Simulation summary

MACE-MPA-0 (machine-learned potential) gives a neutral Sr vacancy in SrCaSSe (R3m) (28-atom cell, from the pure elements) a ΔE_f of 4.83 eV. HSE predicts that a neutral Ga vacancy (6-fold site) in In3Ga3Se8 (R-3m) (28-atom cell, from the pure elements) (remark: doubtful: it includes the strain energy of another functional's geometry) has a ΔE_f of -0.61 eV. PET-MAD-S 1.6 (machine-learned potential) gives a neutral vacant strontium site in PtCa₃Sr (Pm3̄m) (40-atom simulation cell, with respect to the elemental phases) a ΔE_f of 0.66 eV. SCAN predicts that a neutral Pb interstitial in SrPbTeO6 (P312) (27-atom cell, from the pure elements) (remark: doubtful: it includes the strain energy of another functional's geometry) has a ΔE_f of 0.29 eV. SevenNet-0 (machine-learned potential) gives a neutral vacant fluorine site (next to 2 Ca, 8 F, 1 La and 1 Na) in LaCaNaF₆ (P3) (27-atom simulation cell, with respect to the elemental phases) a ΔE_f of 5.66 eV. MACE-MPA-0 (machine-learned potential) gives a neutral vacant oxygen site in Sn₂Cs₂O₃ (R3̄m) (28-atom simulation cell, with respect to the elemental phases) a ΔE_f of 3.93 eV. revTPSS gives a neutral silver-on-tin antisite defect (site 1 of 2) in Sn₄AgRu (Fmmm) (24-atom simulation cell, with respect to the elemental phases) (remark: doubtful: it includes the strain energy of another functional's geometry) a ΔE_f of 1.14 eV. DFT-LDA predicts that a neutral Y vacancy (site 1 of 2) in Y2ScInN4 (C2/m) (32-atom cell, from the pure elements) (remark: doubtful: it includes the strain energy of another functional's geometry) has a ΔE_f of 9.74 eV. N12 gives a neutral antimony-on-niobium antisite defect (site 2 of 5) in Nb₁₂TaSb₃ (Pmmm) (32-atom simulation cell, with respect to the elemental phases) (remark: doubtful: it includes the strain energy of another functional's geometry) a ΔE_f of 1.30 eV. GGA-PBEsol gives a neutral sulfur-on-tellurium antisite defect in a sheet of Bi₂STeI₂ (36-atom simulation cell, with respect to the elemental phases) a ΔE_f of -0.34 eV. r2SCAN+rVV10 gives a neutral vacant selenium site (next to 1 Mn and 2 Pt) in a sheet of Pt₂MnSe₆ (27-atom simulation cell, with respect to the elemental phases) (remark: doubtful: it includes the strain energy of another functional's geometry) a ΔE_f of 1.84 eV. GGA-PBEsol predicts that a neutral Ni-on-Pt antisite in Fe2Pt2PdNi3 (P4mm) (32-atom cell, from the pure elements) has a ΔE_f of 0.14 eV. PET-OMat-S (machine-learned potential) predicts that a neutral Sn-on-Ge antisite (site 3 of 3) in SnGe3Si12 (Cm) (48-atom cell, from the pure elements) has a ΔE_f of 0.49 eV. r2SCAN+rVV10 predicts that a neutral antimony-on-rhodium antisite defect in RhVSb (F4̄3m) (24-atom simulation cell, with respect to the elemental phases) has a ΔE_f of 4.30 eV. DFT-LDA gives a neutral Si interstitial in In2SiO5 (P-1) (32-atom cell, from the pure elements) (remark: doubtful: it includes the strain energy of another functional's geometry) a ΔE_f of 2.32 eV. GGA-PBEsol gives a neutral vacant arsenic site in ZnCuY₂As₂O₂ (P4̄m2) (32-atom simulation cell, with respect to the elemental phases) a ΔE_f of 1.36 eV. r2SCAN+D3(BJ)-ATM gives a neutral radium-on-cadmium antisite defect in CdRaSbF (P4/nmm) (32-atom simulation cell, with respect to the elemental phases) (remark: doubtful) a ΔE_f of 0.96 eV. GGA-PBEsol gives a neutral vacant antimony site (site 1 of 3) in Ga₂PSb (P1) (24-atom simulation cell, with respect to the elemental phases) a ΔE_f of 2.20 eV. r2SCAN+SOC predicts that a neutral vacant magnesium site in Au₄YMg₂Sr (R3̄m) (32-atom simulation cell, with respect to the elemental phases) (remark: doubtful) has a ΔE_f of 1.47 eV. PET-OMAD-S (machine-learned potential) predicts that a neutral C vacancy (next to 5 Hf and 1 Ta) in Hf5Ta2C7 (P-1) (28-atom cell, from the pure elements) has a ΔE_f of 1.56 eV. r²SCAN predicts that a neutral vacant copper site (site 3 of 3) in Al₈Cu₃Ru (C222) (36-atom simulation cell, with respect to the elemental phases) has a ΔE_f of 1.33 eV. GGA-PBEsol gives a neutral Y vacancy (6-fold site) in Y3Se2 (R-3m) (35-atom cell, Y-rich) a ΔE_f of 1.92 eV. HSE predicts that a neutral vacant platinum site (4-fold site) in Pt₃RuCa₂Si₄ (P4̄m2) (40-atom simulation cell, with respect to the elemental phases) (remark: doubtful: it includes the strain energy of another functional's geometry) has a ΔE_f of 3.96 eV. vdW-DF3-opt1 gives a neutral Y vacancy in LaYBi (P4/nmm) (24-atom cell, from the pure elements) (remark: doubtful: it includes the strain energy of another functional's geometry) a ΔE_f of 1.00 eV. HSE predicts that a neutral zirconium-on-lithium antisite defect (site 2 of 2) in ZrLi₂Rb₂Te₄ (C2) (36-atom simulation cell, with respect to the elemental phases) has a ΔE_f of 1.33 eV. HSE gives a neutral Zn vacancy (site 2 of 3) in MgLa2Cu3Zn4 (P-4m2) (40-atom cell, from the pure elements) (remark: doubtful: it includes the strain energy of another functional's geometry) a ΔE_f of 1.04 eV. MACE-MPA-0 (machine-learned potential) predicts that a neutral vacant phosphorus site in AlBaP₂O₈ (P3̄m1) (36-atom simulation cell, with respect to the elemental phases) has a ΔE_f of 12.59 eV. SG4 gives a neutral vacant indium site (site 2 of 2) in BiIn₃Te₄ (I4/mmm) (32-atom simulation cell, with respect to the elemental phases) (remark: doubtful: it includes the strain energy of another functional's geometry) a ΔE_f of 0.47 eV. PET-OMAD-S (machine-learned potential) gives a neutral Sn-on-Si antisite (site 5 of 7) in Si7GeSn6 (Imm2) (28-atom cell, from the pure elements) a ΔE_f of 0.03 eV. HSE gives a neutral phosphorus self-interstitial in ZrY₂P₃ (I4/mmm) (30-atom simulation cell, with respect to the elemental phases) (remark: doubtful: it includes the strain energy of another functional's geometry) a ΔE_f of 1.53 eV. HSE predicts that a neutral vacant magnesium site (13-fold site) in GaIn₂Mg₆ (P6̄2m) (27-atom simulation cell, with respect to the elemental phases) (remark: doubtful: it includes the strain energy of another functional's geometry) has a ΔE_f of 0.85 eV. HSE gives a neutral Y vacancy (site 1 of 2) in Y6GaTe5 (C2/m) (36-atom cell, from the pure elements) (remark: doubtful: it includes the strain energy of another functional's geometry) a ΔE_f of 1.54 eV.